First-principles data

Ca₂MgCu₂(311̄) [C2/c, monoclinic] by r2SCAN => work function 3.39 eV
MgAu₂Ga(213̄0) [P6₃/mmc, hexagonal] by r2SCAN => work function 4.34 eV